* tetragonal Cu3SiO4 (space group No. 121): r2SCAN+U (remark: with a gain too small to trust) modulation period of the spiral spin structure 10 Å, angle away from parallel or antiparallel alignment for the spiral's nearest rotating spins 21 °, turn angle per unit length of the magnetic spiral 360 ° per nm